Calculated properties

crystal	space group	system	theory	remark	defect formation energy [eV]
BaGaP2O8	C2/m	neutral P interstitial, 36-atom cell, from the pure elements	hybrid DFT (HSE06)	doubtful: it includes the strain energy of another functional's geometry	-7.16
ordered VSnS1.5Se2.5	-	neutral Va_{S} center (site 2 of 3) in a sheet, 36-site supercell, all Δμ = 0 relative to the elemental phases	SevenNet-0 (machine-learned potential)	-	1.11